DFT results

Compound & System & Theory & Remark & Result \\
\hline
diffusion of the Al vacancy along the Σ9 (221)[1-10] symmetric tilt grain boundary in CsCl-type RuAl & - & r2SCAN & not checked against measurements; not relaxed in its magnetic state & migration barrier in the easiest direction minus the bulk's -0.99 eV; migration barrier in the easiest direction minus the bulk's, plus the segregation energy -2.13 eV \\
diffusion of the Si self-interstitial along the Σ9 (221)[1-10] symmetric tilt grain boundary in fluorite CoSi2 & - & PBEsol & not checked against measurements; a path might leave an antisite behind; the defect's lowest form includes an antisite, and might come apart & migration barrier in the easiest direction minus the bulk's -2.05 eV; migration barrier in the easiest direction minus the bulk's, plus the segregation energy -2.70 eV \\
diffusion of the Si self-interstitial along the coincidence interface of B20 CoSi(001) with Ta-terminated WC-type TaN(0001) & matched at 8:21 surface cells, rotated by 0°, TaN strained by -0.5% and -1.5% & PBEsol & the same calculation in r2SCAN missed its lab check; an idealized interface; a path might leave an antisite behind; not relaxed in its magnetic state; the defect's lowest form includes an antisite, and might come apart; the interface was relaxed in a higher electronic state & migration barrier in the easiest direction minus the bulk's 1.41 eV; migration barrier in the easiest direction minus the bulk's, plus the segregation energy -3.03 eV \\
diffusion of the Co vacancy along the coincidence interface of B20 CoSi(001) with two sheets of graphene & lattice-matched at 4:15 surface cells with a 15° twist, mismatch strain of 0.8% and -3% taken up by graphene & RPBE+D4 & the same calculation in r2SCAN missed its lab check; an idealized interface; not relaxed in its magnetic state; its dispersion energy is unsure; the saddle's electronic state is unsure; the interface was relaxed in a higher electronic state & migration barrier in the easiest direction minus the bulk's -0.99 eV; migration barrier in the easiest direction minus the bulk's, plus the segregation energy -1.68 eV \\
diffusion of the Al interstitial or interstitialcy along the Σ19 (331)[1-10] symmetric tilt grain boundary in diamond-cubic Si & with charge +1 & DD-PBE0 & not checked against measurements; no finite-size charge correction; not relaxed in its magnetic state & migration barrier in the easiest direction minus the bulk's -0.52 eV \\